DFT results

## bare C54-TiSi2(001), C atom (bonded to 2 C and N; one of 2 alike) of intact adsorbed benzotriazole, coverage 0.64 per nm²
r2SCAN ΔSCF on r2SCAN+rVV10 geometries results
remark: its lab check passed, but had no case like this; the thin slab distorts; the surface is metastable, as it has a lower form
core-level C 1s binding energy (from the Fermi level, calibrated to one measured line): 285.73 eV

## hydroxylated monoclinic HfO2(-111), with 2.3 terminal OH and 2.3 bridging OH per nm², C atom (in C12H14Hf; bonded to 3 H and C; 2.4 Å above the adsorbate-free surface's top heavy atom) of the adsorbed product of the step O-H* + O-Hf(MeCp)2(OMe)* → (O)2Hf(MeCp)2* + MeOH (earlier: Hf(MeCp)2Me(OMe) binds at O-H and loses Me as CH4), coverage 0.76 per nm²
r2SCAN ΔSCF on r2SCAN+rVV10 geometries results
remark: its lab check passed, but had no case like this; the product may have lower forms
core-level C 1s binding energy (from the vacuum level of the adsorbate-free surface, calibrated to one measured line): 290.17 eV

## bare Mo(110), C atom (bonded to 3 H and C) of intact adsorbed EtOH, coverage 0.89 per nm²
PBEsol ΔSCF on r2SCAN+rVV10 geometries results
core-level C 1s binding energy (from the Fermi level, calibrated to one measured line): 285.54 eV

## amorphous SiO2 with 4.1 OH per nm², C atom (in a molecule with no bond to the surface; bonded to 3 H and C; C-C 1.53 Å; one of 2 alike) of intact adsorbed Zr(NEtMe)4, coverage 0.69 per nm²
r2SCAN ΔSCF on r2SCAN+rVV10 geometries results
remark: its lab check passed, but had no case like this; one small patch, and a learned potential made the glass; the surface is metastable, as it has a lower form; at best metastable, as a reacted form is lower
core-level C 1s binding energy (from the vacuum level of the adsorbate-free surface, calibrated to one measured line): 290.63 eV

## OH-terminated 4H-SiC(0001) (one OH per surface Si atom), C atom (in C5H9N2, which has no bond to the surface; bonded to H and 2 N) of reacted 1,3-dimethylimidazol-2-ylidene (turned into C5H9N2 (with H from the slab, with no bond to the surface)), 1.02 nm⁻² coverage
PBEsol ΔSCF on r2SCAN+rVV10 geometries results
remark: an idealized termination; other products may be lower
core-level C 1s binding energy (from the vacuum level of the adsorbate-free surface, calibrated to one measured line): 292.52 eV
core-level C 1s binding-energy shift (relative to the substrate's own line): 4.65 eV

## a-Al2O3 functionalized with OH at 7.2 groups/nm², C atom (bonded to 3 H and C; one of 3 alike) of intact adsorbed tBuCOOH, 0.90 nm⁻² coverage
HSE06 ΔSCF on r2SCAN+rVV10 geometries results
remark: one small patch, and a learned potential made the glass; the surface is metastable, as it has a lower form
core-level C 1s binding energy (from the vacuum level of the adsorbate-free surface, calibrated to one measured line): 290.47 eV

## bare wurtzite ZnO(10-10), C atom (in C2H6N; bonded to 3 H and N; one of 2 alike) of the adsorbed product of the step SiMe3(NMe2) → SiMe3* + NMe2*, coverage 0.75 per nm²
HSE06 ΔSCF on r2SCAN+rVV10 geometries results
remark: its lab check passed, but had no case like this; the product may have lower forms
core-level C 1s binding energy (from the vacuum level of the adsorbate-free surface, calibrated to one measured line): 290.05 eV

## bare Co(0001), C atom (in C10H8Co; bonded to H, 2 C and Co; one of 8 alike) of reacted CoCp2 (split into C10H8Co (on Co) and 2 × H (on Co)), coverage 1.19 per nm²
PBEsol ΔSCF on r2SCAN+rVV10 geometries results
remark: its lab check passed, but had no case like this; other products may be lower
core-level C 1s binding energy (from the Fermi level, calibrated to one measured line): 284.67 eV